DFT results

With r²SCAN, we obtain for Mg3Ir (Pnma) a mean Bader basin volume (Mg) of 7.4 Å³ and a mean Bader basin volume (Ir) of 53.4 Å³. With r2SCAN+U, we obtain for lanthanum vanadium fluoride (LaVF$_{5}$) (C2/c) an elastic constant (C11) of 184 GPa, an elastic constant (C12) of 27.8 GPa, an elastic constant (C13) of 63.6 GPa, an elastic constant (C22) of 131 GPa, an elastic constant (C23) of 61.7 GPa and an elastic constant (C33) of 116 GPa. Calculations on Ir3Te8 (R-3) with r2SCAN+rVV10 yield an interband ε2 (3 eV) of 20 and an interband ε2 (5 eV) of 9.1. With r²SCAN, we obtain for Ti$_{2}$MoAl intermetallic (P4/mmm) a volume of 16.1 Å³/atom. Calculations on rhodium platinum boride (Rh$_{4}$PtB$_{2}$) (Ima2) with r²SCAN yield an electrons per atom (filled shells, Rh 4d) of 8.2, a band centre from the Fermi level (filled shells, Rh 4d) of -2.89 eV, an electrons per atom (filled shells, Pt 5d) of 8.9, a band centre from the Fermi level (filled shells, Pt 5d) of -3.51 eV, an electrons per atom (filled shells, B 2p) of 2.3 and a band centre from the Fermi level (filled shells, B 2p) of -5.04 eV. With r²SCAN, we obtain for the 119Sn Mössbauer spectrum of Pd6InSn (P4/mmm) an isomer shift against CaSnO3 or SnO2 (Sn) of 1.67 mm/s, a quadrupole splitting (Sn) of 0.04 mm/s, a field gradient Vzz (Sn) of -0.51 ×10²¹ V/m² and a field gradient's asymmetry (Sn) of 0.00. Calculations on sodium copper thorium telluride (NaCuThTe$_{3}$) (Cmcm) with r2SCAN+rVV10 yield a mean electron effective mass of 0.86 m_e. With r2SCAN+rVV10 shifted to the HSE06 gap, we obtain for KOsCl$_{2}$F$_{6}$ (Pmmn) a refractive index at long wavelengths of 1.51, an electronic permittivity of 2.29, a refractive index at 589 nm of 1.53, a birefringence at long wavelengths of 0.104, a birefringence at 589 nm of 0.109 and a Abbe number of 42.